Computed values

Calculations on Ag₂HgSnSe₂S₂ (Fmm2) with HSE06 with spin–orbit coupling yield an electron effective mass along the lightest direction of 0.10 mₑ, a largest eigenvalue of the electron effective-mass tensor of 0.11 mₑ, a density of states effective mass for electrons of 0.097 mₑ, a conduction-band effective DOS at 300 K of 7.6e+17 cm^-3, a hole mass of 0.50 mₑ and a smallest principal hole effective mass of 0.21 mₑ.

Calculations on V₅Te₄ (C2/m) with HSE yield an electron effective mass along the lightest direction of 0.39 mₑ, a largest eigenvalue of the electron effective-mass tensor of 1.4 mₑ, a density of states effective mass for electrons of 0.68 mₑ, a conduction-band effective DOS at 300 K of 1.4e+19 cm^-3, a hole mass of 0.24 mₑ and a smallest principal hole effective mass of 0.15 mₑ.

With HSE, we obtain for Fe₂VSe₄ (C2/m) an electron effective mass along the lightest direction of 0.20 mₑ, a largest eigenvalue of the electron effective-mass tensor of 8.4 mₑ, a density of states effective mass for electrons of 0.96 mₑ, a conduction-band effective DOS at 300 K of 2.4e+19 cm^-3, a hole mass of 0.23 mₑ and a smallest principal hole effective mass of 0.12 mₑ.

Calculations on CoV2S4 (C2/m) with HSE yield an electron effective mass along the lightest direction of 0.73 mₑ, a largest eigenvalue of the electron effective-mass tensor of 2.3 mₑ, a density of states effective mass for electrons of 0.89 mₑ, a conduction-band effective DOS at 300 K of 2.1e+19 cm^-3, a hole mass of 0.91 mₑ and a smallest principal hole effective mass of 0.62 mₑ.

Calculations on Ba₅Bi₂O₂ (P4/mmm) with HSE06 with spin–orbit coupling yield an electron effective mass along the lightest direction of 0.081 mₑ, a largest eigenvalue of the electron effective-mass tensor of 0.49 mₑ, a density of states effective mass for electrons of 0.21 mₑ, a conduction-band effective DOS at 300 K of 2.5e+18 cm^-3, a hole mass of 0.15 mₑ and a smallest principal hole effective mass of 0.12 mₑ.

Calculations on Bi₂IrO₆ (Pc) with HSE yield an electron effective mass along the lightest direction of 0.53 mₑ, a largest eigenvalue of the electron effective-mass tensor of 29 mₑ, a density of states effective mass for electrons of 1.5 mₑ, a conduction-band effective DOS at 300 K of 4.8e+19 cm^-3, a hole mass of 1.8 mₑ and a smallest principal hole effective mass of 1.0 mₑ.

Calculations on Ba₄Ir₃O₁₀ (Cmce) with HSE yield an electron effective mass along the lightest direction of 1.3 mₑ, a density of states effective mass for electrons of 4.8 mₑ, a conduction-band effective DOS at 300 K of 2.6e+20 cm^-3, a hole mass of 1.5 mₑ, a smallest principal hole effective mass of 0.58 mₑ and a largest principal hole effective mass of 43 mₑ.

With HSE06 with spin–orbit coupling, we obtain for Cu₂ZrTe₃ (C2/m) an electron effective mass along the lightest direction of 0.27 mₑ, a largest eigenvalue of the electron effective-mass tensor of 3.4 mₑ, a density of states effective mass for electrons of 1.3 mₑ, a conduction-band effective DOS at 300 K of 3.5e+19 cm^-3, a hole mass of 0.32 mₑ and a smallest principal hole effective mass of 0.16 mₑ.